Hf3Ir2CuAl3 (P-62m) / r²SCAN / formation energy -0.8 eV/atom
V₂LiO₅ (Pmn2₁) / r2SCAN+U / largest spin moment within a sphere 0.64 μB / best other order less best altermagnet -19 meV per magnetic atom
Fe₄ScGe₂ (P4₂/mnm) / r²SCAN (remark: elastically unstable) / elastic constant (C11) 93.4 GPa / elastic constant (C12) 133 GPa / elastic constant (C13) 88.2 GPa / elastic constant (C33) 218 GPa / elastic constant (C44) 65.6 GPa / elastic constant (C66) 72.7 GPa
AlTl₃Cl₆ (Cmc2₁) / r2SCAN+rVV10 shifted to the HSE06 gap / onset of direct absorption at 1 per μm 4.61 eV / theoretical onset above band gap 0.26 eV / onset of direct absorption at 10 per μm 4.75 eV / direct absorption at 589 nm 0.00 per μm / efficiency of an ideal solar cell 0.5 μm thick by direct absorption 0.0 %
Au₄MnHf (P4/mmm) / r²SCAN / states at Fermi level with spin-orbit coupling 0.32 per eV per atom
Ir2AuZn8 (Cmmm) / r²SCAN / volume 15 Å³/atom
InTa₄C₂As (P-6m2) / r²SCAN / mean Bader charge (Ta) 1.45 e / mean Bader charge (In) -0.55 e / mean Bader charge (C) -2.03 e / mean Bader charge (As) -1.20 e
SnLa₂Te (R-3m) / r2SCAN+rVV10 / interband ε2 (3 eV) 8.1 / interband ε2 (5 eV) 7.5